Computed values

G0W0@ωB97X-D3(BJ)//ωB97X-D3(BJ) predicts that gaseous SiCl3(dmae) (name: trichloro(2-dimethylaminoethoxy)silane) (remark: not checked against measurements) has an electron binding energy of occupied level 28, numbered downward from the highest with degenerate levels taken together of 32.0 eV.